r²SCAN+rVV10 gives the etch step (*N)2(*NH)Si(SH) + H2O(g) → (*N)2Si(OH)(SH)···*NH2 (H2O adding across the Si-N back bond (to *NH)) on (0001) face of beta-Si3N4 carrying 6.0 NH2 and 6.0 NH groups per square nanometer (lateral cell size: 1.50 nm²) an E_HOMO (slab, before reaction, vs. vacuum) of -4.55 eV, a position of the slab's lowest empty level prior to reaction, with the vacuum level set to zero of -0.64 eV and a change in outward dipole moment per cell from the initial surface to the transition state of -0.10 e Å.

HSE06 on r²SCAN geometries gives a Ga atom (bonded to 4 O at 1.83 to 1.87 Å) in amorphous InGaZnO4 generated with a cooling rate of 3 K/ps (defect-free, melt-quenched sample 4) (remark: such values missed their lab check; a learned potential made the glass) a ⁷¹Ga NMR quadrupolar coupling parameter C_Q of 8.0 MHz.

ωB97M-V/SMD//B3LYP-D4 predicts that Si–Si bond rupture in aqueous medium with HF2⁻ as the etching species (silicon represented by the cluster SiH(SiH3)(OH)–SiH3) (plus 3 explicit H2O, etchant conc. 1 M, proceeding associatively) (remark: this method missed its lab check) has a ΔE_elec of the reactant complex vs. separated reactants of -34.8 kJ mol⁻¹, an electronic energy of TS1 (Si–F bond formation and 2 H transfers) relative to the separated reactants of -5.8 kJ mol⁻¹, a first-intermediate (adduct) electronic energy relative to the free reactants of -28.1 kJ mol⁻¹, an electronic energy of the second transition state (Si–Si bond breaking) with respect to the isolated reactants of -5.0 kJ mol⁻¹, an electronic energy change from the isolated reactants to the second intermediate (bond cleaved, center bearing a new group) of -2.9 kJ mol⁻¹ and a ΔE(TS3) vs. separated reactants (2 H transfers) of 7.8 kJ mol⁻¹.

LDA predicts that monoclinic (P21/c) HfO2 (clamped to the polar phase's (001) plane at -3% biaxial strain, in its own lowest orientation) (remark: not checked against measurements) has a pseudocubic lattice parameter, shortest axis of 4.828 angstrom, a median of the three pseudocubic lattice parameters of 5.027 angstrom and a longest edge of the pseudocubic cell of 5.337 angstrom.

rev-vdW-DF2 gives solid Fe2(CO)6(S2) (molecular crystal, space group P-1, 2 formula units per primitive cell) (remark: this method missed its lab check on differences between like compounds) a zero-point energy contribution to the sublimation enthalpy of -3.0 kJ mol⁻¹.

BEEF-vdW on rescaled rev-vdW-DF2 geometries gives the (100) face of tungsten with one molybdenum atom incorporated substitutionally in its first atomic layer (remark: the same calculation in rev-vdW-DF2 missed its lab check on pure metals) a substitution energy E_sub (Mo on the W site, elemental solid reference states) of -0.44 eV and a segregation energy relative to the equivalent site 4.6 Å below the surface (negative if this site is favored) of -0.39 eV.

transition-state theory on r²SCAN+rVV10 gives the reaction [C2H5O]* + HfCl4 → Cl* + [C2H5O]HfCl3 at a full inhibitor layer of ethanol (bound by EtOH → C2H5O* + ½ H2; 6.7 per nm²), less one molecule per cell, on clean TiN(100) (lateral cell area 1.78 nm², under 10 Pa of gas) (remark: not checked against measurements; in the adsorbed product the ligand only bridges to the surface; with estimated vibrations) an Arrhenius activation energy for desorption of the gaseous product at 250 °C of 1.59 eV, a log10 of the prefactor of desorption of the gaseous product in s⁻¹ at 250 °C of 18.7 and a log10 k in s⁻¹ for the product desorption step at 250 °C of 3.4.

ωB97X-D3(BJ) gives the transition state of the gas-phase oxidative addition Rh(C2H4)Cp + H2 → RhH2(C2H4)Cp (singlet PES, step 2/2) a modulus of the imaginary frequency ω‡ of 708 cm-1 and a Hirshfeld charge of the first reactant fragment of -0.04 e.